Calculations on the band of the Hf-Cl stretch of Cl bonded to Hf (2 modes per cell) at the reacting site after the step O-H* + HfCl4 → O-HfCl3* + HCl on dimerized Si(100)-(2×1) slab with one Si–OH and one Si–H bond per dimer (all Si–OH on the same side of the row) (slab model with a cell area of 1.2 nm²) with PBEsol (remark: not checked against measurements; the product may have lower forms; rough, from few k-points) yield an IR band intensity per simulation cell (sum over both field directions parallel to the surface) of 150 km/mol.